{"compound": "V_Si near the fully strained Si₀.₇₅Ge₀.₂₅/Si(001) heterointerface", "system": "0.7 Å deep on the Si side of interface 1, 4 Si bonds at the site", "method": "HSE06", "remark": "one site in one model; one charge is only metastable; a nearby site is lower; a lower state of another sort isn't counted; this method missed its lab check", "position of the vertical +1 → 0 level above the top of the valence band of Si₀.₇₅Ge₀.₂₅ [eV]": 0.08, "structural relaxation energy after vertical charging, q = +1 to q = 0 [eV]": 0.17, "configuration-coordinate difference ΔQ between the +1 and 0 charge states [amu^½ Å]": 5.7}
{"compound": "Al(N(CH3)2)I adsorbed on Al-terminated θ-CuAl2(001)", "method": "rev-vdW-DF2", "adsorbate net charge from Bader charge analysis [e]": -0.03, "ΔWF on adsorption, 1.46 nm² per adsorbate [eV]": 0.27, "maximum harmonic vibrational wavenumber of the adsorbate [cm⁻¹]": 2993}
{"compound": "SiO₂ (amorphous, Si-CH₃ coverage 4.1 nm⁻²)", "system": "surface O atom (bonded to 2 Si; 2.9 Å below the adsorbate-free surface's top heavy atom) beside reacted acetylacetone (enol) (turned into C6H11O2 (with CH3 from the slab, on Si)), at a coverage of 0.69/nm²", "method": "HSE06 ΔSCF on r2SCAN+rVV10 geometries", "remark": "its lab check passed, but had no case like this; one small patch, and a learned potential made the glass; other products may be lower", "binding energy E_b of the oxygen 1s level with respect to the vacuum level of the surface without adsorbates (calibrated to one measured line) [eV]": 537.30, "oxygen 1s core-electron binding energy shift (ΔCEBE) from the same level in the substrate [eV]": 0.02}
{"compound": "BHCl₂/Rh(111)", "method": "detailed balance with unit sticking on RPBE//rev-vdW-DF2", "remark": "the same calculation in rev-vdW-DF2 missed its lab check on binding energies", "desorption rate constant at 200 °C, log10(k/s⁻¹)": 9.9, "desorption rate constant at 300 °C, log10(k/s⁻¹)": 11.1, "desorption rate constant at 400 °C, log10(k/s⁻¹)": 11.9}
{"compound": "F at the coincidence boundary between Rh (111) and hexagonal wurtzite AlN (000-1) terminated by N", "system": "most stable site, solute coverage 1 atom per 0.75 nm², 4:3 coincidence cell, 30° rotation, AlN strained -0.1% and -0.1%", "method": "r2SCAN", "remark": "an idealized interface, with no sites tried inside the AlN", "solute-to-nearest-Al distance for the F solute [Å]": 1.95, "solute-to-nearest-Rh distance for the F solute [Å]": 2.25, "solute-to-nearest-N distance for the F solute [Å]": 2.52, "q_Bader of the F solute [e]": -0.79, "Voronoi volume V_V of solute F [Å^3]": 12.6}
{"compound": "the reaction AlH2(N(CH3)2)* → AlH(N(CH3)2)* + H* on Al-terminated γ-TiAl(110)", "method": "harmonic transition-state theory on r2SCAN+rVV10//rev-vdW-DF2", "remark": "the same calculation in rev-vdW-DF2 missed its lab check on barriers; the saddle is mainly another motion than the bond's breaking; the slab's lower magnetic state isn't used", "200 °C forward rate constant, log10(k/s⁻¹)": 11.5, "300 °C forward rate constant, log10(k/s⁻¹)": 11.8, "400 °C forward rate constant, log10(k/s⁻¹)": 11.9, "300 °C reverse rate constant per site at unit coverages, log10(k/s⁻¹)": 7.1, "reactive sticking coefficient at 300 °C (log10)": 0.0}
{"compound": "one He atom on free-standing monolayer 1T-HfS2 with one S vacancy in the upper face", "method": "HSE06-D3(BJ) on r2SCAN+rVV10 geometries", "remark": "r2SCAN+rVV10 missed its lab check on the few such cases measured; partly strain, at r2SCAN+rVV10's lattice constant", "transition-state energy E_TS for crossing the membrane, relative to the free gas [eV]": 2.22, "barrier to pass through the sheet from its physisorption well on the upper side [eV]": 2.25}
{"compound": "CH₃CH(a) → CH₃(a) + CH(a) on the (110) face of CsCl-prototype RuSi terminated by both Ru and Si", "method": "r2SCAN+rVV10//rev-vdW-DF2", "remark": "the same calculation in rev-vdW-DF2 missed its lab check", "reaction barrier measured from the adsorbed reactant [eV]": 1.17}
{"compound": "ZrN", "space_group": "Fm-3m", "system": "Mn migration by the vacancy mechanism, on N's site, paired with a vacancy of N", "method": "r2SCAN", "remark": "not checked against measurements", "impurity–vacancy binding energy (positive if attractive) [eV]": 0.05}
{"compound": "first transition state in the aqueous cleavage of the Si-O bond of Si(CH3)2(OH)-OSiH3 (a cluster model of a low-k organosilicate) by OH⁻", "system": "3 further explicit waters, etchant at 1 mol/L, associative path; at this point: Si-O forms", "method": "B3LYP-D4/C-PCM", "Si–O distance to the leaving group [Å]": 1.710, "modulus of the imaginary frequency ω_i [cm⁻¹]": 113, "forming Si–O bond distance [Å]": 2.476, "angle of the bond being formed to the leaving-group bond [deg]": 173}
{"compound": "baddeleyite (ZrO₂)", "system": "C interstitial, charge +1, spin 1/2, about C1 symmetry, nucleus: O with 3 Zr at 2.02 to 2.13 Å, 2.56 Å from the atom with the most spin", "method": "r2SCAN on HSE06 geometries", "remark": "this charge is never the stable one", "∫(ρ↑ − ρ↓) dV over the atom's Voronoi cell [electrons]": 0.014}
{"compound": "amorphous indium gallium oxide (In:Ga = 3:1 in atomic ratio) with interstitial hydrogen", "system": "mean value over samples", "method": "r2SCAN + transition-state theory", "remark": "a learned potential made the glass; the activation energy is too high, to judge by measurements", "common logarithm of the defect's diffusion coefficient in cm² s⁻¹, charge state +1, 100 °C": -18.3, "common logarithm of the defect's diffusion coefficient in cm² s⁻¹, charge state +1, 200 °C": -14.8, "common logarithm of the defect's diffusion coefficient in cm² s⁻¹, charge state +1, 300 °C": -12.5, "common logarithm of the defect's diffusion coefficient in cm² s⁻¹, charge state +1, 400 °C": -10.9}